Simulation summary

formula & space group & functional & result \\
\hline
YCr6S8 & R-3 & r²SCAN & largest local spin moment inside an integration sphere 2.85 μ_B \\
LiInCl₂ & Ima2 & r2SCAN+rVV10 & energy offset between the first and second valence bands 1.05 eV \\
Ta₂VRu & Fm-3m & r²SCAN & shear modulus G 100 GPa; Young's modulus 263 GPa; lateral contraction ratio ν 0.31; density 13.7 g/cc; inverse volume compressibility 232 GPa; universal anisotropy index (5G_V/GR + KV/KR − 6) 0.20 \\
Ti6CrBi2 & P-62m & r²SCAN & net magnetic moment μ 0.00 μB/atom \\
YScGa₄ & F-43m & r²SCAN & electric field gradient Vzz at Y 0.00 ×10²¹ V/m²; electric field gradient Vzz at Sc 0.00 ×10²¹ V/m²; electric field gradient Vzz at Ga 4.73 ×10²¹ V/m²; η of the EFG at Ga 0.00; magnitude of the Ga quadrupole coupling constant 19.6 MHz; highest ν_NQR(Ga) 9.79 MHz \\
Np₂O₃Cl₄ & P-1 & r2SCAN+rVV10 & energy above the convex hull 61 meV per atom; E_coh per atom 5.14 eV atom⁻¹; density 5.80 g/cc; formation energy per atom including spin-orbit coupling -2.549 eV atom⁻¹ \\
Ti₃S₄ & P6₃/m & r²SCAN & lightness (L*) 67; CIELAB red-green coordinate a* -3; colour coordinate b* 3; C* 5 \\
ScHf₂Pd₉ & P4/mmm & r²SCAN & reflectance at 450 nm 66 %; reflectance at 550 nm 61 %; reflectance at 633 nm 58 %; reflectance at 650 nm 57 % \\